DFT results

Neutral Ta on the W site (TaW) in tetragonal TaWMo2 [P4/mmm] (32-atom simulation cell) was studied in r²SCAN-L, where its density of states N(E) averaged over approximately E_F ± 0.4 eV equals 0.496 states/eV per atom.
rhombohedral Ag5Cu4 [R3] was studied in PBEsol, where its density of states N(E) averaged over approximately E_F ± 0.4 eV equals 0.287 states/eV per atom.
a (110)-oriented tetragonal Hf2NiAg3 surface [P4mm] (9.7 Å slab) was studied in LDA, where its density of states N(E) averaged over approximately E_F ± 0.2 eV equals 0.670 states/eV per atom and its largest on-site spin moment equals 0.000 Bohr magnetons.
A neutral native N interstitial (N_i) in monoclinic YScInN3 [P2/m] (24-atom simulation cell) was studied in r²SCAN+D3(BJ), where its calculated widest gap in the density of states around E_F equals 0.686 eV and its calculated E_gap (HOMO-LUMO) equals 0.000 eV.
Within PBEsol+DMFT, Ag incorporated on the Sb sublattice (AgSb) in famatinite-type Cu3SbSe4 (1/4 substitution) is found to have a maximum PM-phase persistent d-shell moment of 0.009 Bohr magnetons and a highest instantaneous on-site magnetic moment of the d electrons of 0.342 Bohr magnetons.
Ni substituting for Cu in TaPtCu4 [F-43m] (6.25% Ni) was studied in r2SCAN, where its cell parameter a equals 6.733 angstrom, its average nearest-neighbor distance at the 6-coordinate dopant site equals 2.383 angstrom and its ΔV_atom/V_atom equals -0.287 %.
A neutral H interstitial in Cs2IrPdO6 [P-3m1] (30-atom cell) was studied in PBEsol (remark: not the ground state), where its net μ_spin per cell equals 8 Bohr magnetons and its largest on-site spin moment equals 1.110 Bohr magnetons.
a (11-20)-oriented rhombohedral InAl4N2P3 surface [R3m] (7.3 Å slab) was studied in SG4 (remark: doubtful: it includes the strain energy of another functional's geometry), where its specific surface energy equals 0.71 J/m².